* Ir(111) slab with a p(2×2) array of O adatoms in threefold fcc positions (¼ monolayer), C atom (bonded to O and Mo, and to O of the surface) of intact adsorbed Mo(CO)6, adsorption density 0.98 nm⁻²: PBEsol ΔSCF on r2SCAN+rVV10 geometries (remark: its lab check passed, but had no case like this; partly dissociated, with a bond stretched by over 18%; at best metastable, as a reacted form is lower; a bond of the surface opens) core-level C 1s binding energy (from the Fermi level, calibrated to one measured line) 286.83 eV
* clean Rh(111), C atom (bonded to O and Co, and to Rh of the surface; one of 2 alike) of intact adsorbed dicobalt hexacarbonyl tert-butylacetylene, adsorption density 1.01 nm⁻²: r2SCAN ΔSCF on r2SCAN+rVV10 geometries (remark: its lab check passed, but had no case like this; at best metastable, as a reacted form is lower) core-level C 1s binding energy (from the Fermi level, calibrated to one measured line) 285.53 eV